First-principles data

Ni5Ge3 (P63/mcm), neutral Ni vacancy (8-fold site), 32-atom cell, Ni-rich / HSE (remark: doubtful: it includes the strain energy of another functional's geometry) / formation energy 0.69 eV